Within SevenNet-l3i5 (machine-learned potential), Hf₃TiC₂Se₂ in P3̄m1 is found to have a bulk modulus of 163 GPa.